Computed values

La3Ir4Ga2 (space group C2/m); r2SCAN; EFG tensor eigenvalue Vzz for Ga 9.68 ×10²¹ V/m²; Ga quadrupolar asymmetry parameter ηQ 0.44; Ga quadrupolar coupling constant CQ (absolute value) 40.0 MHz; highest NQR transition frequency for Ga 20.6 MHz
NaBaIF2 (space group P4mm); r2SCAN+rVV10; EFG tensor eigenvalue Vzz for Na 1.07 ×10²¹ V/m²; Na quadrupolar asymmetry parameter ηQ 0.00; Na quadrupolar coupling constant CQ (absolute value) 2.70 MHz; highest NQR transition frequency for Na 1.35 MHz; EFG tensor eigenvalue Vzz for Ba 6.94 ×10²¹ V/m²; Ba quadrupolar asymmetry parameter ηQ 0.00
CmCO (space group C2/m); r2SCAN; EFG tensor eigenvalue Vzz for C -6.43 ×10²¹ V/m²; C quadrupolar asymmetry parameter ηQ 0.02; EFG tensor eigenvalue Vzz for O -0.84 ×10²¹ V/m²; O quadrupolar asymmetry parameter ηQ 0.42; O quadrupolar coupling constant CQ (absolute value) 0.523 MHz; highest NQR transition frequency for O 0.152 MHz
Gd6FeCl10 (space group P-1); r2SCAN+rVV10; EFG tensor eigenvalue Vzz for Fe -11.0 ×10²¹ V/m²; Fe quadrupolar asymmetry parameter ηQ 0.14
LuScO2I2 (space group C2/m); r2SCAN+rVV10; EFG tensor eigenvalue Vzz for Lu 10.9 ×10²¹ V/m²; Lu quadrupolar asymmetry parameter ηQ 0.36; Lu quadrupolar coupling constant CQ (absolute value) 918 MHz; highest NQR transition frequency for Lu 194 MHz; EFG tensor eigenvalue Vzz for Sc 4.43 ×10²¹ V/m²; Sc quadrupolar asymmetry parameter ηQ 0.33
ZrGeAs (space group Pnma); r2SCAN; EFG tensor eigenvalue Vzz for Zr 2.97 ×10²¹ V/m²; Zr quadrupolar asymmetry parameter ηQ 0.91; Zr quadrupolar coupling constant CQ (absolute value) 12.7 MHz; highest NQR transition frequency for Zr 3.40 MHz; EFG tensor eigenvalue Vzz for Ge -18.0 ×10²¹ V/m²; Ge quadrupolar asymmetry parameter ηQ 0.00
Cs2IrF7 (space group C2/c); r2SCAN; EFG tensor eigenvalue Vzz for Cs 6.10 ×10²¹ V/m²; Cs quadrupolar asymmetry parameter ηQ 0.53; Cs quadrupolar coupling constant CQ (absolute value) 0.506 MHz; highest NQR transition frequency for Cs 0.105 MHz
stage-2 lithiated graphite (LiC12); r2SCAN+rVV10; EFG tensor eigenvalue Vzz for Li 0.09 ×10²¹ V/m²; Li quadrupolar asymmetry parameter ηQ 0.00; Li quadrupolar coupling constant CQ (absolute value) 0.085 MHz; highest NQR transition frequency for Li 0.043 MHz; EFG tensor eigenvalue Vzz for C 1.75 ×10²¹ V/m²; C quadrupolar asymmetry parameter ηQ 0.00
ScCuP2 (space group P4/nmm); r2SCAN; EFG tensor eigenvalue Vzz for Sc 1.10 ×10²¹ V/m²; Sc quadrupolar asymmetry parameter ηQ 0.00; Sc quadrupolar coupling constant CQ (absolute value) 5.84 MHz; highest NQR transition frequency for Sc 1.25 MHz; EFG tensor eigenvalue Vzz for Cu 1.34 ×10²¹ V/m²; Cu quadrupolar asymmetry parameter ηQ 0.00
C8H6Cl2HgN4 (space group P2/c); r2SCAN+rVV10; EFG tensor eigenvalue Vzz for Cl -9.09 ×10²¹ V/m²; Cl quadrupolar asymmetry parameter ηQ 0.40; Cl quadrupolar coupling constant CQ (absolute value) 18.0 MHz; highest NQR transition frequency for Cl 9.22 MHz
Cu2Au6Zn (space group P4_2/mnm); r2SCAN; EFG tensor eigenvalue Vzz for Cu -0.79 ×10²¹ V/m²; Cu quadrupolar asymmetry parameter ηQ 0.19; Cu quadrupolar coupling constant CQ (absolute value) 4.22 MHz; highest NQR transition frequency for Cu 2.12 MHz; EFG tensor eigenvalue Vzz for Zn 1.83 ×10²¹ V/m²; Zn quadrupolar asymmetry parameter ηQ 0.58
Ta4FeNi (space group P4/mcc); r2SCAN; EFG tensor eigenvalue Vzz for Ni 3.52 ×10²¹ V/m²; Ni quadrupolar asymmetry parameter ηQ 0.00; Ni quadrupolar coupling constant CQ (absolute value) 13.8 MHz; highest NQR transition frequency for Ni 6.89 MHz
SrNi2Al9 (space group I4_1/amd); r2SCAN; EFG tensor eigenvalue Vzz for Sr -1.50 ×10²¹ V/m²; Sr quadrupolar asymmetry parameter ηQ 0.00; Sr quadrupolar coupling constant CQ (absolute value) 11.0 MHz; highest NQR transition frequency for Sr 1.84 MHz; EFG tensor eigenvalue Vzz for Ni -0.81 ×10²¹ V/m²; Ni quadrupolar asymmetry parameter ηQ 0.35
Hf4Zr2In3N3 (space group C2/c); r2SCAN; EFG tensor eigenvalue Vzz for Zr 3.68 ×10²¹ V/m²; Zr quadrupolar asymmetry parameter ηQ 0.25; Zr quadrupolar coupling constant CQ (absolute value) 15.6 MHz; highest NQR transition frequency for Zr 4.64 MHz
Ba2CuAu3Ge4 (space group P-4m2); r2SCAN; EFG tensor eigenvalue Vzz for Ba 3.45 ×10²¹ V/m²; Ba quadrupolar asymmetry parameter ηQ 0.20; Ba quadrupolar coupling constant CQ (absolute value) 19.7 MHz; highest NQR transition frequency for Ba 9.90 MHz; EFG tensor eigenvalue Vzz for Cu -0.32 ×10²¹ V/m²; Cu quadrupolar asymmetry parameter ηQ 0.00
Y2ZrTe4 (space group C2/m); r2SCAN+rVV10; EFG tensor eigenvalue Vzz for Y -4.23 ×10²¹ V/m²; Y quadrupolar asymmetry parameter ηQ 0.05; EFG tensor eigenvalue Vzz for Zr -9.08 ×10²¹ V/m²; Zr quadrupolar asymmetry parameter ηQ 0.61; Zr quadrupolar coupling constant CQ (absolute value) 38.6 MHz; highest NQR transition frequency for Zr 10.9 MHz